DFT results

Crystal  System  Functional  Remark  ¹⁷O quadrupole coupling C_Q (eQV_zz/h) [MHz]
a-InGaZnO4 cooled at a rate of 270 × 10¹² K/s  O atom (bonded to 1 In and 2 Ga; 2.93 Å from the defect) at interstitial H (charge -1; as H on metal; nearest metals Ga at 1.6 Å, Ga at 2.2 Å, In at 2.2 Å, Ga at 2.8 Å and Zn at 3.0 Å)  LAK on r2SCAN geometries  such values missed their lab check; a learned potential made the glass; usually not the lowest form at this charge  4.77